{"compound": "Ti5Si3 (pentatitanium trisilicide)", "space_group": "No. 193", "system": "Cl on Si's site near Si on Ti's site, replacing a single Ti atom at Wyckoff position 4d", "method": "r²SCAN", "remark": "not checked against measurements; probably only metastable against splitting into two defects", "formation energy relative to that of off-center Cl on Ti's site, at the 4d Ti site [eV]": -1.11}